compound & symmetry & case & functional & remark & result \\
\hline
In2Ir2O7 & Fd-3m & - & r²SCAN & - & V/N 11 A^3/atom \\
ZnHfN2 & I-42d & holes & r²SCAN + spin-orbit coupling & - & maximum PF/τ at 300 K 34 ×10¹⁰ W/(m K² s); maximum PF/τ at 600 K 53 ×10¹⁰ W/(m K² s); maximum PF/τ at 900 K 56 ×10¹⁰ W/(m K² s) \\
Mg$_{2}$FeO$_{4}$ & Cmmm, No. 65 & - & r²SCAN+U and HSE06 & - & highest longitudinal-optic (LO) polar mode frequency 741 cm-1 \\
AgSe$_{2}$O$_{5}$ & C2/c, No. 15 & - & r²SCAN+rVV10 & without LO-TO splitting & ω$_{max}$(Γ) 834 cm-1 \\